Calculated properties

ordered Sn0.5Ge0.5Si2P4 (No. 6)
functional: PBE
mean distance from the P site to its first shell of neighbours: 2.321 Å

SrHfP6 (Cm)
functional: PBE
mean distance from the P site to its first shell of neighbours: 2.639 Å

InGaAlP3 (No. 8)
functional: PBE
mean distance from the P site to its first shell of neighbours: 2.439 Å

ordered SnSi1.5Ge0.5P4 (No. 6)
functional: r2SCAN
mean distance from the P site to its first shell of neighbours: 2.334 Å

AlB3P4 (No. 12)
functional: PBE+D3(BJ)
mean distance from the P site to its first shell of neighbours: 1.869 Å

NaScBi2P2 (No. 6)
functional: PBE
mean distance from the P site to its first shell of neighbours: 3.145 Å